{"compound": "FePd5", "space_group": "Cmmm", "system": "(010) surface", "method": "r2SCAN", "E_surf [J m⁻²]": 1.64}
{"compound": "Cd3Te2S", "space_group": "Imm2", "method": "r²SCAN+rVV10", "elastic shear modulus [GPa]": 14, "modulus of elasticity in tension [GPa]": 39}
{"compound": "Li2S2O7", "space_group": "Pnma", "method": "r2SCAN", "ΔH_f [eV atom⁻¹]": -1.77}
{"compound": "(20-1)-oriented Cr3 S5 Tl1 surface", "space_group": "No. 12", "method": "r2SCAN", "E_surf [J m⁻²]": 0.45}
{"compound": "Ba2 H1 N1", "space_group": "No. 166", "method": "diffusion Monte Carlo on cohesion (with LDA's fixed nodes)", "DMC cohesive energy [eV atom⁻¹]": 3.39}
{"compound": "Mn7 N2 Pd1", "space_group": "No. 123", "method": "r2SCAN", "remark": "the magnetic order is undecided", "maximum local magnetic moment [Bohr magnetons]": 4.27, "magnetisation μ_0M [T]": 0.93, "absolute value of the spin polarization at E_F [%]": 40, "E(lowest non-FM order) − E(FM) [meV per magnetic atom]": -146}
{"compound": "Gd1 Sn1 Zn1", "space_group": "No. 194", "method": "r2SCAN", "remark": "the magnetic order is undecided", "net magnetic moment μ [μ_B/atom]": 2.55}
{"compound": "La3Co2Ga3", "space_group": "Cmcm", "method": "r2SCAN", "maximum local magnetic moment [Bohr magnetons]": 1.57, "magnetisation μ_0M [T]": 0.00, "absolute value of the spin polarization at E_F [%]": 0.00, "E(lowest non-FM order) − E(FM) [meV per magnetic atom]": -11}